First-principles data

r²SCAN predicts that CaNiIr2Al4 [R-3m, #166] has a magnetic moment per atom of 0.08 Bohr magnetons per atom.